Simulation summary

Nd5AgSe8 (space group I-4)
functional: DFT (r2SCAN)
remark: 4f moments left out
net magnetic moment μ: 0.0 μ_B/atom

Zn2SiS4 (space group Pmn21)
functional: r2SCAN+rVV10
net magnetic moment μ: 0.0 μ_B/atom

orthorhombic TaPdSi (space group Pnma)
functional: DFT-PBE
net magnetic moment μ: 0.0 μ_B/atom

CsSeO3 (space group P21/m)
functional: DFT (r2SCAN)
net magnetic moment μ: 0.0 μ_B/atom

tetragonal Nb5Sb4 (space group I4/m)
functional: DFT-PBE
net magnetic moment μ: 0.0 μ_B/atom

monoclinic CaGe3Se4 (space group Pm)
functional: DFT (r2SCAN)
net magnetic moment μ: 0.0 μ_B/atom

hexagonal BaAuPb (space group P-62m)
functional: DFT-PBE
net magnetic moment μ: 0.0 μ_B/atom

CuMnWO6 (space group P-421m)
functional: DFT (r2SCAN)
net magnetic moment μ: 0.0 μ_B/atom